DFT results

Within r2SCAN ΔSCF, a carbon-for-boron substitution paired with an aluminum-for-boron substitution in h-BN (at the measured lattice, charge -1, atom: Al with 3 N at 1.81 to 1.87 Å and 1 B at 2.18 Å, part of the defect) (remark: such values missed their lab check, which had only other elements) is found to have an Al 2p core-level binding energy shift relative to substitutional Al on the B site in charge state 0 of -2.08 eV, an initial-state contribution to the Al 2p core-level shift relative to substitutional Al on the B site in charge state 0 of -1.68 eV and a final-state relaxation contribution to the Al 2p BE shift (reference: Al on the B sublattice at charge 0) of -0.40 eV. An Al atom (bonded to 4 O at 1.76 to 1.81 Å; 2.3 Å from the defect's centre; 4.7 Å into the amorphous Al2O3 from the interface at the Ga face (0001) of GaN) at interstitial H (charge +1; 2.6 Å into the amorphous Al2O3 from the interface at the Ga face (0001) of GaN) in a stack of GaN(0001)–Al2O3 interface structure was studied in HSE06 ΔSCF (remark: atoms' shifts narrowly missed their lab check; one small model of the interface; the glass has partly ordered; the frozen core made Al's shifts 12% off in test molecules), where its Al 2p XPS peak shift toward higher binding energy from the average position inside the amorphous Al2O3 before the defect is introduced equals 0.69 eV. A silicon-for-lanthanum substitution paired with an aluminum-for-lanthanum substitution in A-La2O3 (charge -1, atom: Al with 4 O at 1.76 to 1.81 Å, part of the defect) was studied in PBEsol ΔSCF on r2SCAN geometries (remark: such values missed their lab check, which had only other elements), where its Al 2p core-level binding energy shift relative to substitutional Al on the La site in charge state 0 equals -0.28 eV. An Al atom (bonded to 5 O at 1.74 to 2.06 Å; 3.5 Å from the defect's centre; 2.1 Å into the amorphous Al2O3 from the interface) at an O vacancy with added S (charge +4; 1.3 Å into the amorphous In3GaZn2O8 from the interface) in a stack of amorphous Al2O3 on amorphous In3GaZn2O8 was studied in PBEsol ΔSCF on HSE06 geometries (remark: atoms' shifts narrowly missed their lab check; one small model of the interface; includes a wider rearrangement of the stack; atoms move off their sites; the passivant doesn't stay bonded at the defect; the frozen core made Al's shifts 12% off in test molecules), where its Al 2p XPS peak shift toward higher binding energy from the average position inside the amorphous Al2O3 before the defect is introduced equals 1.57 eV, its initial-state term of the Al 2p XPS chemical shift, measured from the mean peak position within the amorphous Al2O3 layer of the model without the defect equals 1.58 eV and its screening contribution to the Al 2p binding-energy shift with respect to the average inside the a-Al2O3 without the defect equals -0.01 eV. Within r2SCAN ΔSCF on HSE06 geometries, an Al atom (bonded to 1 H at 1.56 Å and 3 O at 1.72 to 1.83 Å; bonded to the added H; 0.5 Å into the amorphous SiO2 from the interface) at interstitial H (charge -1; 1.4 Å into the amorphous SiO2 from the interface) in a stack of amorphous Al2O3 film on amorphous SiO2 (remark: atoms' shifts narrowly missed their lab check; one small model of the interface; the frozen core made Al's shifts 12% off in test molecules; includes this model's interface dipole; not converged with the cell's size) is found to have an Al 2p XPS peak shift toward higher binding energy from the average position inside the amorphous Al2O3 before the defect is introduced of -1.38 eV. Within LAK ΔSCF on r2SCAN geometries, an Al atom (bonded to 1 N at 1.84 Å and 7 Ti at 2.79 to 3.17 Å; bonded to the added N; in the electrode's outer plane) at N on O's site (1.6 Å into the amorphous HfO2 from the electrode's outer plane) in a stack of amorphous HfO2 sandwiched between Ti3AlC(001) electrodes (remark: atoms' shifts narrowly missed their lab check; one small model of the interface; the stack's own moments are left out; the frozen core made Al's shifts 12% off in test molecules) is found to have an Al 2p binding energy shift with respect to the same atom without the defect of -0.45 eV.